According to r2SCAN+rVV10, LaZr4Se8 in R-3m has a La 5d orbital occupancy per atom of 1.9, a La 4f orbital occupancy per atom of 0.3, an E_F-referenced center of mass of the occupied La 4f partial DOS of -2.47 eV, a Zr 4d orbital occupancy per atom of 2.8, a Se 4p orbital occupancy per atom of 4.5 and an E_F-referenced center of mass of the occupied Se 4p partial DOS of -3.83 eV.
According to r²SCAN, YZnGe2 in I4/mmm has an Y 4d orbital occupancy per atom of 2.3, an E_F-referenced center of mass of the occupied Y 4d partial DOS of -2.69 eV, a Zn 3d orbital occupancy per atom of 9.9, an E_F-referenced center of mass of the occupied Zn 3d partial DOS of -7.76 eV, a Ge 4s orbital occupancy per atom of 1.5 and an E_F-referenced center of mass of the occupied Ge 4s partial DOS of -8.36 eV.
At the r2SCAN+rVV10 level, Sr6Te3Se2S in C2/m shows a Te 5s orbital occupancy per atom of 1.8, an occupied Te 5s band center relative to the valence band maximum of -9.67 eV, a Te 5p orbital occupancy per atom of 5.4, an occupied Te 5p band center relative to the valence band maximum of -1.22 eV, a Se 4p orbital occupancy per atom of 5.4 and an occupied Se 4p band center relative to the valence band maximum of -1.77 eV.
According to r²SCAN, PtAuGa2 in C2/m has a Pt 5d orbital occupancy per atom of 9.0, an E_F-referenced center of mass of the occupied Pt 5d partial DOS of -3.99 eV, an Au 5d orbital occupancy per atom of 9.5, an E_F-referenced center of mass of the occupied Au 5d partial DOS of -5.36 eV, a Ga 4s orbital occupancy per atom of 1.3 and an E_F-referenced center of mass of the occupied Ga 4s partial DOS of -6.54 eV.
According to r2SCAN+rVV10, C16H12BrMnN2O3S in P-1 has a N 2p orbital occupancy per atom of 3.4, an occupied N 2p band center relative to the valence band maximum of -5.50 eV, a H 1s orbital occupancy per atom of 0.7, an occupied H 1s band center relative to the valence band maximum of -6.25 eV, a Mn 3d orbital occupancy per atom of 5.9 and an occupied Mn 3d band center relative to the valence band maximum of -1.82 eV.
According to r²SCAN, Ce2Co15Ga2 in R-3m has a Ga 4s orbital occupancy per atom of 1.3, an E_F-referenced center of mass of the occupied Ga 4s partial DOS of -7.44 eV, a Ga 4p orbital occupancy per atom of 2.6 and an E_F-referenced center of mass of the occupied Ga 4p partial DOS of -4.37 eV.
According to r²SCAN, Ag9Ge2O8(NO3) in P1 has a N 2p orbital occupancy per atom of 1.8, an occupied N 2p band center relative to the valence band maximum of -9.07 eV, an O 2p orbital occupancy per atom of 4.9 and an occupied O 2p band center relative to the valence band maximum of -3.77 eV.
At the r2SCAN+rVV10 level, C13H14N3O4P in C2 shows a C 2p orbital occupancy per atom of 2.7, an occupied C 2p band center relative to the valence band maximum of -5.21 eV, a H 1s orbital occupancy per atom of 0.6, an occupied H 1s band center relative to the valence band maximum of -6.73 eV, a P 3p orbital occupancy per atom of 1.1 and an occupied P 3p band center relative to the valence band maximum of -6.58 eV.
According to r2SCAN+rVV10, Ba2Pt4BiSb3 in P-4m2 has a Bi 6p orbital occupancy per atom of 3.4, an E_F-referenced center of mass of the occupied Bi 6p partial DOS of -3.68 eV, a Sb 5s orbital occupancy per atom of 1.7, an E_F-referenced center of mass of the occupied Sb 5s partial DOS of -9.84 eV, a Sb 5p orbital occupancy per atom of 3.6 and an E_F-referenced center of mass of the occupied Sb 5p partial DOS of -3.68 eV.
According to r²SCAN, Sr2PdPt3Sn4 in P-4m2 has a Pd 4d orbital occupancy per atom of 9.4, an E_F-referenced center of mass of the occupied Pd 4d partial DOS of -3.19 eV, a Pt 5d orbital occupancy per atom of 9.1, an E_F-referenced center of mass of the occupied Pt 5d partial DOS of -3.47 eV, a Sn 5s orbital occupancy per atom of 1.5 and an E_F-referenced center of mass of the occupied Sn 5s partial DOS of -7.72 eV.
According to r²SCAN, CuAl3 in Pnma has a Cu 3d orbital occupancy per atom of 9.7, an E_F-referenced center of mass of the occupied Cu 3d partial DOS of -4.77 eV, an Al 3p orbital occupancy per atom of 2.2 and an E_F-referenced center of mass of the occupied Al 3p partial DOS of -4.43 eV.
At the r²SCAN level, Ca3Au2Zn2As4 in P-3m1 shows an As 4p orbital occupancy per atom of 4.6 and an E_F-referenced center of mass of the occupied As 4p partial DOS of -3.45 eV.
According to r2SCAN+U, Ba5Mn3O12F in P63/m has a F 2p orbital occupancy per atom of 5.8 and an occupied F 2p band center relative to the valence band maximum of -3.17 eV.
According to r2SCAN+rVV10, Ba2NiIrSi2 in P-4m2 has a Si 3p orbital occupancy per atom of 3.3 and an E_F-referenced center of mass of the occupied Si 3p partial DOS of -3.32 eV.
At the r2SCAN+U+rVV10 level, Cs3Pb2CuCl9 in C2/m shows a Cs 5p orbital occupancy per atom of 6.0, an occupied Cs 5p band center relative to the valence band maximum of -7.23 eV, a Pb 6s orbital occupancy per atom of 1.9, an occupied Pb 6s band center relative to the valence band maximum of -6.33 eV, a Pb 6p orbital occupancy per atom of 1.3 and a Cu 3d orbital occupancy per atom of 9.4.
At the r²SCAN level, KSn2(PO4)3 in R-3c shows a K 3p orbital occupancy per atom of 6.0, an occupied K 3p band center relative to the valence band maximum of -10.82 eV, a Sn 5s orbital occupancy per atom of 0.6, an occupied Sn 5s band center relative to the valence band maximum of -8.55 eV, a Sn 5p orbital occupancy per atom of 0.9 and an occupied Sn 5p band center relative to the valence band maximum of -5.87 eV.